Calculated properties

Compound  Space group  System  Method  Result
Au3Ga4Al2  P-3m1  (0001) surface  r2SCAN meta-GGA  E_vac − E_F 4.51 eV
Au2 Bi1 Cs2  P-3m1  -  r2SCANh  theoretical direct band gap 1.99 eV; theoretical E_gap with SO coupling 1.49 eV; mass density 7.10 g/cm^3; energy above the convex hull of competing phases 34 meV/atom